PBEsol gives Li2RaSnSe4 in I-42m a lowest optical phonon at the zone centre (negative if imaginary) of 52.67 cm⁻¹, a mean electronic relative permittivity of 6.010 and a long-wavelength refractive index (mean over directions) of 2.451.